Calculated properties

Crystal & System & Theory & Surface distortion energy [eV] & ΔE$_{def}$ of the adsorbate [eV] & E$_{int}$ between the deformed adsorbate and surface [eV] & Nonlocal dispersion component of E$_{ads}$ [eV] \\
\hline
Mo(C$_6$H$_6$)$_2$ adsorbed on α-cristobalite SiO$_2$(101) with 4.9 × 10¹⁴ single silanols per cm² & adsorbed without dissociation, 0.61/nm² & r2SCAN+rVV10 & 0.16 & 0.06 & -1.06 & -0.46 \\